Computed values

formula & space group & system & functional & result \\
\hline
Na2BaMg(PO4)2 & P-3 & (10-10) surface, ending in half a plane of BaMg over O & r2SCAN meta-GGA & height of occupied surface states above the valence-band maximum (VBM) 0.13 eV; directionally averaged tensile surface stress -0.3 N/m \\
CaW₂O₆ & Pmn2₁ & (010) surface plane, outermost layer 2 O, subsurface Ca & r2SCAN meta-GGA & directionally averaged tensile surface stress -0.4 N/m \\